Calculated properties

According to ωB97M-V with measured sublimation enthalpies and rev-vdW-DF2's formation energy of the solid, the reaction TiCpCl3(g) + 7/2 SiH2I2(g) → TiSi2(s) + 3/2 SiCl2(g) + 5/2 C2H2(g) + 7/2 H2(g) + 7 I(g) (remark: this method missed its lab check) has a ΔH(298 K) of reaction of 18.25 eV.
According to ωB97M-V with measured sublimation enthalpies and rev-vdW-DF2's formation energy of the solid, the reaction Ru(dmbd)(CO)3(g) + AlH(CH3)2(g) → RuAl(s) + 25/14 CHCCCH(g) + 3 CO(g) + 5 H2(g) + 6/7 CH4(g) (dmbd: 2,3-dimethylbutadiene) (remark: this method missed its lab check) has a ΔH(298 K) of reaction of 8.01 eV.
According to ωB97M(2) with measured sublimation enthalpies, the reaction Ru(CH2CHCHCH2)(PhEt)(g) + 26/3 O3(g) → Ru(s) + 12 CO2(g) + 6 H2(g) + 2 H2O(g) (PhEt: ethylbenzene) (remark: the same calculation in ωB97M-V missed its lab check) has a ΔH(298 K) of reaction of -70.68 eV.
According to ωB97M(2) with measured sublimation enthalpies, the reaction W(C6H6)2(g) + 15 O3(g) → W(s) + C6H6(g) + 6 CO2(g) + 15 O2(g) + 3 H2O(g) (remark: the same calculation in ωB97M-V missed its lab check) has a ΔH(298 K) of reaction of -61.78 eV.